Calculated properties

compound & symmetry & case & method & remark & IP [eV] & experiment \\
\hline
akimotoite (MgSiO3) & R-3 & (11-20) surface, 4.7 Å film & HSEsol & - & 7.8 & - \\
H2ZnO2 & P-3m1, No. 164 & 2D sheet, 2 layers & HSE06@PBE & - & 5.4 & - \\
Al2PAs(100) & P-4m2, No. 115 & 17.9 Å film & PBE & - & 5.4 & - \\
SnSi3(100) & C2/m, No. 12 & 6.6 Å film, hydrogen-capped & LAK & - & 5.0 & - \\
Mg2ZnCl6 & C2/m, No. 12 & 2D sheet, 2 layers & r²SCAN+D3(BJ) & - & 8.4 & - \\
W2S3Se & Pmn21 & sheet, 3 layers & LDA & doubtful & 5.7 & - \\
As2Te3 & C2/m, No. 12 & 2D sheet, 1 layer & LDA & - & 5.0 & - \\
BiSbTe3 & R3m, No. 160 & 2D sheet, 2 layers & PBE+D3(BJ) & doubtful & 4.9 & - \\
HfOS(001) & P213, No. 198 & 8.4 Å film & PBEsol & - & 5.1 & - \\
chalcopyrite CuInS2 & I-42d & (110) surface, 5.9 Å film & PBE+D4 & - & 5.2 & CuInS2 (I-42d): ionisation energy 5.05 eV \\
B1 CaS(001) & - & 14.1 Å film & PW91 & - & 4.9 & - \\
ZrO2 & - & (100) surface slab, about 9 Å thick, with Hf for the outermost Zr & LDA & - & 5.6 & - \\